Simulation summary

1. PbFe₂I₆ (C2/m): rVV10 (remark: without LO-TO splitting) highest optical phonon frequency at Γ 151 cm^-1
2. BiSe₂S₃F (P1): DFT (LDA) heat of formation -0.47 eV atom⁻¹
3. RbAuO₂ (Cmcm): DFT-r2SCAN Γ-point frequency of the computational cell's topmost phonon branch 605.0 cm^-1
4. Au₂InGaTe₄ (P1): DFT (LDA) (remark: doubtful: it includes the strain energy of another functional's geometry) heat of formation -0.13 eV atom⁻¹
5. La₄Y₂O₉ (P3m1): HSE06+BSE 589 nm refractive index with excitonic contributions included 2.167
6. HfPtGe2 (P4/nmm), on the lattice of HfCoGe2: DFT-r2SCAN electronic DOS in a window of about ±0.2 eV centered on the Fermi energy 0.386 states/eV per atom
7. In₆As₅Sb (P3m1): DFT-r2SCAN mean distance to the closest neighbouring atom 2.663 Å, lattice parameter a 4.362 Å, lattice constant c 21.57 Å, average of the 4 shortest interatomic distances from the In site 2.681 Å
8. CdHg₂Zn₂Se₅ (I-4m2), +1% biaxial strain in the (001) plane: Stillinger-Weber (force field) lowest zone-center optical phonon frequency (negative if imaginary) 40.38 cm^-1
9. LaScCu2O2Te2 (P4mm), on the lattice of YScCu2O2Te2: PBEsol+SOC calculated energy band gap 0.27 eV
10. In3GaSe2S2 (Cm): r2SCAN+D3(BJ) effective mass of electrons 0.28 m_e
11. ScRhCu₂ (P4/mmm): DFT (LDA) electronic DOS in a window of about ±0.2 eV centered on the Fermi energy 0.180 states/eV per atom
12. Ir₂PtNi (Pmmm): DFT-HSE06 (remark: doubtful: it includes the strain energy of another functional's geometry) heat of formation 0.11 eV atom⁻¹